First-principles data

[DFT-LDA] Ag3Al(001) surface (C2/c), film thickness 11.7 Å (remark: doubtful: it includes the strain energy of another functional's geometry): surface energy = 1.1 J/m2
[SOGGA] In4NiSr(110) surface (Cmcm), film thickness 4.3 Å (remark: doubtful): density of states within about 0.2 eV of the Fermi level = 0.743 states/eV per atom